According to MACE-MPA-0 (machine-learned potential), AlPd$_3$ (Pm$\bar{3}$m) has a volume per atom of 15 Å³ per atom.

According to DFT (PBEsol), Cd$_3$Hg$_2$O$_6$Zn (C2/m) has a volume per atom of 14 Å³ per atom.